Simulation summary

Task: estimate the r2SCAN on HSE06 geometries result for the P(N)–N(i) complex in gallium(III) nitride (charge 0, spin 1/2, about Cs symmetry, nucleus: Ga with 3 N at 1.92 to 1.93 Å and 1 P at 2.17 Å, 2.17 Å from the atom with the most spin) (remark: the isotropic part lacks core polarization; in a test radical the isotropic part was over 25% off the all-electron value).
Answer: A_iso(⁶⁹Ga) -59.5 MHz and dipolar hyperfine coupling T(⁶⁹Ga) (A∥ = A_iso + 2T) -4.38 MHz

Q: What does DD-PBE0 on HSE06 geometries give for the C(O)–S(O) complex in β-gallia (C2/m) (charge +1, spin 1/2, on the O site with 3 Ga at a mean 1.91 Å and the O site with 3 Ga at a mean 1.91 Å, about C1 symmetry, nucleus: Ga with 5 O at 1.92 to 2.09 Å and 1 S at 2.35 Å, 3.32 Å from the atom with the most spin) (remark: this charge is never the stable one; the isotropic part lacks core polarization)?
A: The A_iso(⁶⁹Ga) is 48.1 MHz and the dipolar hyperfine coupling T(⁶⁹Ga) (A∥ = A_iso + 2T) is 3.31 MHz.